## CrFe2GaC (P4/mmm)
r2SCAN meta-GGA results
number of 4p electrons per gallium atom in filled states: 2.5
band center ε_4p − E_F of occupied Ga states: -3.64 eV
number of 2p electrons per carbon atom in filled states: 3.4
band center ε_2p − E_F of occupied C states: -5.38 eV

## Nb2VSe6 (P-1)
r2SCAN+rVV10 results
second-order elastic constant C44: 24.4 GPa
second-order elastic constant C55: 35.1 GPa
second-order elastic constant C66: 18.0 GPa
second-order elastic constant C14: -0.5 GPa
second-order elastic constant C15: 2.8 GPa
second-order elastic constant C16: -1.9 GPa